According to HISS, ZrTaRu2 (P4/mmm, no. 123) (remark: without LO-TO splitting) has a highest phonon wavenumber at q = 0 (without LO–TO splitting) of 231 cm⁻¹.

According to PBEsol, CoCu7 (Fmmm, no. 69) has a mean density of states in a window of roughly ±0.4 eV centred on EF of 0.599 states/eV per atom, a VRH shear modulus G of 64.60 GPa, an aggregate Young's modulus Y (VRH) of 172.4 GPa, a highest Γ-point phonon frequency of the simulation cell of 276.8 cm⁻¹, a largest local magnetic moment (spin contribution) of 1.397 Bohr magnetons and a Poisson's ratio νH in the Hill approximation of 0.334.

According to r²SCAN+rVV10, HfCl2IBr (Pc) has a volume of 32.4 A^3/atom.

At the PBEsol level, BaYCuSe3 (Cmcm, no. 63) (remark: without LO-TO splitting) shows a highest phonon wavenumber at q = 0 (without LO–TO splitting) of 207 cm⁻¹.

According to rev-vdW-DF2, WSSe (R3m, no. 160) ((0001) plane strained biaxially by +0.5%) has a strain energy of 0.751 meV per atom and a mean in-plane stress σ∥ (positive = tensile) of 1.248 GPa.

At the HSE06 level, LaPdAl (P-6m2, no. 187) shows a min. optical phonon freq. at Γ (imag. as negative) of 95.33 cm⁻¹.

According to PET-OMat-S+D3(BJ) (machine-learned potential), MgCdSTe (P3m1, no. 156) has a volume of 28.6 A^3/atom.

According to PBEsol, LaLuO3 (P63/mmc, no. 194) has a bulk modulus B of 139 GPa.

At the RPA@r²SCAN level, AlB3N3As (Pm, no. 6) shows a formation energy per atom of -0.55 eV per atom.

According to PBEsol, BaZrSi2O7 (C2, no. 5) has a volume of 13.4 A^3/atom.

At the PBEsol level, CdB2SiO6 (R-3) shows an elastic modulus C13 of 99.32 GPa, an elastic modulus C33 of 190.3 GPa, an elastic modulus C44 of 48.02 GPa, a Poisson's ratio νH in the Hill approximation of 0.297, a polycrystalline longitudinal elastic wave velocity vl of 7.701 km s⁻¹ and an aggregate shear-wave velocity VS of 4.137 km s⁻¹.

At the PBEsol level, pyrochlore Sc2Si2O7 ((111) plane strained biaxially by -3%) shows a calculated smallest direct gap of 3.937 eV.

According to r2SCAN, MgPd2Zn (P4/mmm, no. 123) has a calculated band-gap energy of 0.00 eV.

At the PBEsol level, CdAl2O4 (Pnma, no. 62) shows a volume of 9.4 A^3/atom.

According to PBEsol, Ta2W2Ir (I4/mmm, no. 139) has a min. optical phonon freq. at Γ (imag. as negative) of 98.44 cm⁻¹.

According to HSE06, perovskite LiNiH3 has a calculated band-gap energy of 0.00 eV.

At the N12 level, InAl2As2Sb (Imm2, no. 44) shows a highest Γ-point phonon frequency of the simulation cell of 352.3 cm⁻¹.

According to PBEsol, Na2ThAs2 (P-3m1, no. 164) has a min. optical phonon freq. at Γ (imag. as negative) of 109.1 cm⁻¹, a ⟨ε∞⟩ of 10.66 and a polarization-averaged long-wavelength refractive index of 3.265.

According to PBEsol, LaScRu (P4/nmm, no. 129) has a mean density of states in a window of roughly ±0.2 eV centred on EF of 0.785 states/eV per atom, a VRH shear modulus G of 21.71 GPa, an aggregate Young's modulus Y (VRH) of 59.79 GPa, an elastic modulus C11 of 88.25 GPa, an elastic modulus C12 of 72.19 GPa and an elastic modulus C13 of 73.33 GPa.

According to LDA, Ti3TaIn2 (P4/mmm, no. 123) (at 10 gigapascals) has a mean density of states in a window of roughly ±0.2 eV centred on EF of 0.675 states/eV per atom.

At the PBEsol level, Pb2Mg2STe2Se (Amm2, no. 38) shows a formation energy per atom of -0.69 eV per atom.

According to SevenNet-0 (machine-learned potential), Hf3Ge3N8 (R-3m, no. 166) (+3% biaxial strain parallel to (11-20), zero out-of-plane strain) has a strain energy of 32.08 meV per atom and a mean in-plane stress σ∥ (positive = tensile) of 13.39 GPa.

According to HSE06, A15 V3Au has a min. optical phonon freq. at Γ (imag. as negative) of 106.4 cm⁻¹.

According to B3PW91, K2MgHfTe4 (I-42m, no. 121) has a calculated smallest direct gap of 3.020 eV.

At the PBEsol level, BaPbHf2O6 (Imm2, no. 44) shows a Debye temperature from elastic constants of 380.8 K and a directionally averaged hole effective mass (harmonic mean) of 1.111 m_e.

According to PBEsol, Sr2PdCu (R3m, no. 160) has a formation energy per atom of -0.31 eV per atom.

According to LDA, ZrTiAg (I4mm, no. 107) has a mean density of states in a window of roughly ±0.2 eV centred on EF of 0.769 states/eV per atom and a ⟨vF⟩ of 3.086 10⁵ m/s.

According to mBEEF, TaRe2MoP4 (P3m1) has a mean density of states in a window of roughly ±0.2 eV centred on EF of 0.520 states/eV per atom.

According to PBEsol, Ca2HgNBi (P4/mmm, no. 123) has a formation energy per atom of -0.62 eV per atom.

According to SOGGA, HfSi (Cmcm, no. 63) has a mean density of states in a window of roughly ±0.2 eV centred on EF of 0.258 states/eV per atom and a ⟨vF⟩ of 5.393 10⁵ m/s.

According to HSE06, CdSnGeO5 (C2/c, no. 15) has a calculated smallest direct gap of 3.533 eV.

At the N12 level, Ag2HgSiO4 (I-42m, no. 121) shows a volume of 14.4 A^3/atom.